DFT results

[r2SCAN+rVV10] NbAsSe3 (space group Pnma, no. 62): modulus of the arsenic nuclear quadrupole coupling e²Qq/h = 119 MHz, highest-frequency As NQR line = 59.7 MHz
[r2SCAN+U] Rb2NpO2Cl4 (space group C2/m): modulus of the oxygen nuclear quadrupole coupling e²Qq/h = 1.34 MHz, highest-frequency O NQR line = 0.401 MHz, EFG tensor eigenvalue V_zz for Cl = -6.40 ×10²¹ V/m², EFG asymmetry parameter η at the Cl site = 0.83, modulus of the chlorine nuclear quadrupole coupling e²Qq/h = 12.6 MHz, highest-frequency Cl NQR line = 7.01 MHz
[r2SCAN] Na2MgSn2S6 (space group C2/m): modulus of the magnesium nuclear quadrupole coupling e²Qq/h = 2.53 MHz, highest-frequency Mg NQR line = 0.740 MHz, EFG tensor eigenvalue V_zz for Sn = 3.40 ×10²¹ V/m², EFG asymmetry parameter η at the Sn site = 0.07
[r2SCAN+rVV10] Cs2IrI2Br4 (space group I4/mmm): modulus of the iodine nuclear quadrupole coupling e²Qq/h = 991 MHz, highest-frequency I NQR line = 297 MHz, EFG tensor eigenvalue V_zz for Br = 44.0 ×10²¹ V/m², EFG asymmetry parameter η at the Br site = 0.08, modulus of the bromine nuclear quadrupole coupling e²Qq/h = 328 MHz, highest-frequency Br NQR line = 164 MHz
[r2SCAN] Ca2IrGa2 (space group C2/c, no. 15): modulus of the gallium nuclear quadrupole coupling e²Qq/h = 44.9 MHz, highest-frequency Ga NQR line = 23.7 MHz
[r2SCAN] La3RuGa (space group Pnma, no. 62): modulus of the gallium nuclear quadrupole coupling e²Qq/h = 9.56 MHz, highest-frequency Ga NQR line = 5.04 MHz
[r2SCAN] ZrZn2Ge (space group I4/mmm, no. 139): modulus of the germanium nuclear quadrupole coupling e²Qq/h = 57.7 MHz, highest-frequency Ge NQR line = 9.61 MHz
[r2SCAN] CaPdAgGe2 (space group I-4m2, no. 119): modulus of the palladium nuclear quadrupole coupling e²Qq/h = 25.3 MHz, highest-frequency Pd NQR line = 7.58 MHz, EFG tensor eigenvalue V_zz for Ag = 2.22 ×10²¹ V/m², EFG asymmetry parameter η at the Ag site = 0.00, EFG tensor eigenvalue V_zz for Ge = 3.62 ×10²¹ V/m², EFG asymmetry parameter η at the Ge site = 0.10
[r2SCAN] Ca2MgAu4Al3 (space group P-4m2, no. 115): modulus of the magnesium nuclear quadrupole coupling e²Qq/h = 3.33 MHz, highest-frequency Mg NQR line = 0.998 MHz
[r2SCAN] Zn2InO2(PO4) (space group C2/c, no. 15): modulus of the indium nuclear quadrupole coupling e²Qq/h = 391 MHz, highest-frequency In NQR line = 59.9 MHz, EFG tensor eigenvalue V_zz for P = 1.03 ×10²¹ V/m², EFG asymmetry parameter η at the P site = 0.32
[r2SCAN] IrZnB (space group P2_1/m, no. 11): modulus of the boron nuclear quadrupole coupling e²Qq/h = 0.881 MHz, highest-frequency B NQR line = 0.440 MHz
[r2SCAN] Ba2Pd6AlAs (space group R-3m, no. 166): modulus of the aluminum nuclear quadrupole coupling e²Qq/h = 20.0 MHz, highest-frequency Al NQR line = 5.99 MHz, EFG tensor eigenvalue V_zz for As = 2.51 ×10²¹ V/m², EFG asymmetry parameter η at the As site = 0.00, modulus of the arsenic nuclear quadrupole coupling e²Qq/h = 18.9 MHz, highest-frequency As NQR line = 9.44 MHz
[r2SCAN+U] Mg6VO8 (space group Fm-3m, no. 225): modulus of the vanadium nuclear quadrupole coupling e²Qq/h = 13.2 MHz, highest-frequency V NQR line = 2.81 MHz
[r2SCAN] Mg2ZrAl (space group P4/mmm, no. 123): modulus of the zirconium nuclear quadrupole coupling e²Qq/h = 14.5 MHz, highest-frequency Zr NQR line = 4.36 MHz, EFG tensor eigenvalue V_zz for Al = 2.56 ×10²¹ V/m², EFG asymmetry parameter η at the Al site = 0.00, modulus of the aluminum nuclear quadrupole coupling e²Qq/h = 9.08 MHz, highest-frequency Al NQR line = 2.73 MHz
[r2SCAN] KLa(CO3)2 (space group C2/c, no. 15): modulus of the lanthanum nuclear quadrupole coupling e²Qq/h = 19.2 MHz, highest-frequency La NQR line = 3.90 MHz, EFG tensor eigenvalue V_zz for C = 2.96 ×10²¹ V/m², EFG asymmetry parameter η at the C site = 0.23
[r2SCAN] Mg12In6Al (space group R-3, no. 148): modulus of the aluminum nuclear quadrupole coupling e²Qq/h = 9.48 MHz, highest-frequency Al NQR line = 2.84 MHz
[r2SCAN] NiPdO (space group P4/mmm, no. 123): modulus of the oxygen nuclear quadrupole coupling e²Qq/h = 3.34 MHz, highest-frequency O NQR line = 1.00 MHz
[r2SCAN] Mg4NiRh (space group I422, no. 97): modulus of the nickel nuclear quadrupole coupling e²Qq/h = 33.0 MHz, highest-frequency Ni NQR line = 16.5 MHz, EFG tensor eigenvalue V_zz for Rh = -13.5 ×10²¹ V/m², EFG asymmetry parameter η at the Rh site = 0.00
[r2SCAN] Pd4InGe (space group Pnma): modulus of the germanium nuclear quadrupole coupling e²Qq/h = 14.5 MHz, highest-frequency Ge NQR line = 2.41 MHz
[r2SCAN+U] MnCrTiO6 (space group P4_2nm, no. 102): modulus of the chromium nuclear quadrupole coupling e²Qq/h = 31.6 MHz, highest-frequency Cr NQR line = 15.9 MHz, EFG tensor eigenvalue V_zz for Ti = 1.80 ×10²¹ V/m², EFG asymmetry parameter η at the Ti site = 0.48, modulus of the titanium nuclear quadrupole coupling e²Qq/h = 10.8 MHz, highest-frequency Ti NQR line = 2.25 MHz
[r2SCAN] ZnInGa4 (space group C2/m, no. 12): modulus of the indium nuclear quadrupole coupling e²Qq/h = 45.1 MHz, highest-frequency In NQR line = 7.50 MHz
[r2SCAN] Au5Zn2Ga2 (space group C2/m, no. 12): modulus of the gallium nuclear quadrupole coupling e²Qq/h = 18.0 MHz, highest-frequency Ga NQR line = 9.07 MHz
[r2SCAN] NbRu2Cu (space group P4/mmm, no. 123): modulus of the ruthenium nuclear quadrupole coupling e²Qq/h = 52.5 MHz, highest-frequency Ru NQR line = 14.2 MHz, EFG tensor eigenvalue V_zz for Cu = -1.08 ×10²¹ V/m², EFG asymmetry parameter η at the Cu site = 0.00, modulus of the copper nuclear quadrupole coupling e²Qq/h = 5.75 MHz, highest-frequency Cu NQR line = 2.87 MHz
[r2SCAN] Cu8ZnGe2 (space group Immm, no. 71): modulus of the germanium nuclear quadrupole coupling e²Qq/h = 18.1 MHz, highest-frequency Ge NQR line = 2.89 MHz